DFT results

When the reaction O(surface) + F2(g) → 2 F(surface) + 1/2 O2(g) on rearranged fluorinated monoclinic HfO2(-111) with surface F, after 2-for-1 replacement of oxygen by fluorine (2.3 O replaced per nm²) (surface area of 1.31 nm² per cell) is calculated with rev-vdW-DF2//r2SCAN+rVV10 (remark: not checked against measurements; a rebuilt layer, which a real surface needn't reach), the mean reaction energy (from zero up to this coverage) is -4.22 eV.
When the reaction N(surface) + 3/2 F2(g) → 3 F(surface) + 1/2 N2(g) on (0001) surface of β-Si3N4 at initial F and NH coverages of 6.0 and 6.0 nm⁻², respectively, after substitution of 3 F for each of 0.7 N atoms per nm² (surface area of 1.50 nm² per cell) is calculated with HSE06//r2SCAN+rVV10 (remark: not checked against measurements; a rebuilt layer, which a real surface needn't reach), the mean reaction energy (from zero up to this coverage) is -9.87 eV.
We ran rev-vdW-DF2//r2SCAN+rVV10 on the reaction H(surface) + HCl(g) → Cl(surface) + H2(g) on H-terminated Si(111) (one H per top Si atom) with 5.2 H per nm² replaced by Cl (surface area of 1.15 nm² per cell) (remark: r2SCAN+rVV10 missed its lab check on metals) and found that its mean reaction energy (from zero up to this coverage) is -0.84 eV and its mean reaction energy (from 2.6 per nm² up to this coverage) is -0.80 eV.
When the reaction 1/2 Br2(g) → Br(surface) on initially bare Si0.5Ge0.5(100), with buckled dimers (p(2×2)), after adsorbing 13.1 Br per nm² (1.23 nm² cell) is calculated with rev-vdW-DF2//r2SCAN+rVV10 (remark: r2SCAN+rVV10 missed its lab check on metals; a rebuilt layer, which a real surface needn't reach; one random arrangement of the alloy), the mean reaction energy (from zero up to this coverage) is -1.45 eV and the mean reaction energy (from 9.8 per nm² up to this coverage) is -1.12 eV.
When the reaction HF(g) → F(surface) + 1/2 H2(g) on F/Cu(111) with 4.6 F atoms nm⁻² adsorbed on the originally clean surface (surface area of 0.66 nm² per cell) is calculated with r2SCAN+rVV10 (remark: this method missed its lab check), the mean reaction energy (from zero up to this coverage) is -0.37 eV.
We ran r2SCAN+rVV10 on the reaction OH(surface) + HCl(g) → Cl(surface) + H2O(g) on hydroxylated monoclinic ZrO2(-111), with 4.5 bridging OH per nm², after replacing 3.0 OH per nm² by Cl (1.33 nm² cell) (remark: not checked against measurements) and found that its mean reaction energy (from zero up to this coverage) is -0.49 eV and its mean reaction energy (from 1.5 per nm² up to this coverage) is -0.35 eV.
When the reaction Br(g) → Br(surface) on Br/Ir(111) with 7.9 Br atoms nm⁻² adsorbed on the originally clean surface (surface area of 0.76 nm² per cell) is calculated with RPBE//r2SCAN+rVV10 (remark: r2SCAN+rVV10 missed its lab check), the mean reaction energy (from zero up to this coverage) is -1.99 eV.
We ran rev-vdW-DF2//r2SCAN+rVV10 on the reaction H2O(g) → O(surface) + H2(g) on O/Al(111) with 29.0 O atoms nm⁻² adsorbed on the originally clean surface (surface area of 0.83 nm² per cell) (remark: r2SCAN+rVV10 missed its lab check; a rebuilt layer, which a real surface needn't reach) and found that its mean reaction energy (from zero up to this coverage) is -2.63 eV.
When the reaction HF(g) → HF(surface, split or whole) on rearranged fluorinated wurtzite ZnO(10-10) with surface F, after HF adsorption to a coverage of 1.5 nm⁻² (surface area of 1.34 nm² per cell) is calculated with rev-vdW-DF2//r2SCAN+rVV10 (remark: not checked against measurements; a rebuilt layer, which a real surface needn't reach), the mean reaction energy (from zero up to this coverage) is -1.17 eV and the mean reaction energy (from 0.7 per nm² up to this coverage) is -1.18 eV.